trigonal NO$_2$Tl (P3$_1$21, No. 152) (biaxially strained by -1.2% in the (0001) plane) was studied in optB88-vdW (remark: doubtful), where its m$_h$* (harmonic average over directions) equals 4.870 mₑ.
Within optB88-vdW, orthorhombic InN$_4$Sc$_2$Y (Pmmm, No. 47) (remark: doubtful) is found to have a m$_h$* (harmonic average over directions) of 0.593 mₑ.
Within rVV10, C2I4O2Pt2 (C2/c) (-2.25% biaxial strain in the (001) plane) (remark: doubtful) is found to have a m$_h$* (harmonic average over directions) of 1.951 mₑ.
trigonal AgGaS$_2$ (P3m1, No. 156) (+3% [11$\bar{2}$0] uniaxial strain) was studied in PBEsol (remark: doubtful), where its m$_h$* (harmonic average over directions) equals 0.557 mₑ.
Within PBEsol, tetragonal BrCdCl$_2$K (P4/mmm, No. 123) (remark: doubtful) is found to have a m$_h$* (harmonic average over directions) of 0.505 mₑ.
tetragonal AgO$_2$Rb$_5$Te (P4/mmm, No. 123) was studied in PBEsol (remark: doubtful), where its m$_h$* (harmonic average over directions) equals 1.891 mₑ.
monoclinic C$_5$H$_{10}$N$_2$Te$_2$ (C2/c, No. 15) was studied in rVV10, where its m$_h$* (harmonic average over directions) equals 1.110 mₑ.
Within rVV10, hexagonal Cl$_2$HY (P6$_3$/mmc, No. 194) (uniaxially strained by +1% along [1$\bar{1}$00], zero transverse strain) is found to have a m$_h$* (harmonic average over directions) of 1.586 mₑ, a total energy per atom referenced to zero strain of 0.667 meV per atom and a tension-positive uniaxial stress of 1.073 GPa.